Mn8TlO13 (space group R-3, rhombohedral) by PBE+U => E_form -1.86 eV/atom
SrGaGeH (space group P3m1, trigonal) by PET-OMat-S+D3(BJ) (machine-learned potential) => cell volume per atom 18.7 A^3/atom